Computed values

Task: estimate the r²SCAN result for MnFe2Co (space group I4/mmm).
Answer: site magnetic moment (max.) 3.55 Bohr magnetons, volume magnetization μ_0M 0.69 T, modulus of the electron spin polarization P(E_F) 34 % and min(E_non-FM) − E_FM -36 meV per magnetic atom

Q: What does r²SCAN give for Ba3BiSnO4 (space group Cmcm)?
A: The ρ is 6.86 g/cm^3, the energy relative to the most stable decomposition products is 73 meV atom⁻¹, the atomization energy per atom is 4.77 eV atom⁻¹ and the density of states at the Fermi level is 0.13 per eV per atom.

Q: What does r²SCAN give for Ga2TiO4 (space group P2/m)?
A: The formation energy per atom is -2.4 eV atom⁻¹.

Task: estimate the r²SCAN+rVV10 result for Au2HfS3 (space group Pm).
Answer: ρ 8.61 g/cm^3, energy relative to the most stable decomposition products 42 meV atom⁻¹, atomization energy per atom 4.81 eV atom⁻¹ and density of states at the Fermi level 0.11 per eV per atom

Task: estimate the r²SCAN+rVV10 result for Cu3(PO4)2 (copper(II) phosphate) (space group P-1).
Answer: shear elastic modulus 51 GPa and Young's modulus 129 GPa

Task: estimate the r²SCAN result for Nd2ZnIrO6 (space group P21/c).
Answer: ρ 8.69 g/cm^3 and energy relative to the most stable decomposition products 17 meV atom⁻¹

Q: What does r²SCAN+rVV10 give for VMn2Bi3 (space group R-3c) (remark: the magnetic order is undecided)?
A: The net spin moment is 1.7 Bohr magnetons per atom.

Task: estimate the GGA-PBEsol result for Co5Cu3Be6 (space group P4/mmm).
Answer: formation energy per atom -0.2 eV atom⁻¹